DFT results

We ran HSE on rhenium substituting for gallium in GaN (charge +1, spin 1/2, about Cs symmetry, nucleus: Ga with 4 N at 1.93 to 1.98 Å, 3.25 Å from the atom with the most spin, mean of 2 alike) (remark: the isotropic part lacks core polarization) and found that its gallium-69 hyperfine parameter along the principal axis of weakest coupling is -8.23 MHz, its gallium-69 hyperfine parameter along the principal axis of second-strongest coupling is -8.72 MHz and its principal value of A(⁶⁹Ga) with the greatest magnitude is -9.96 MHz.